{"formula": "MnPt8", "sg": "I4/mmm, tetragonal", "case": "+4.5% shear strain between [100] and [001]", "xc": "DFT (PBEsol)", "lowest optical phonon at the zone centre (negative if imaginary) [cm⁻¹]": 96.20}
{"formula": "CsFeF6", "sg": "R-3m, rhombohedral", "xc": "WC", "volume [Å³/atom]": 17.6}
{"formula": "ordered Cs0.5Rb0.5InO", "sg": "Cm, monoclinic", "xc": "MACE-MPA-0 (machine-learned potential)", "lowest optical phonon at the zone centre (negative if imaginary) [cm⁻¹]": 46.44}
{"formula": "HfTaCd", "sg": "P4/nmm", "xc": "hybrid DFT (HSE06)", "volume [Å³/atom]": 20.6}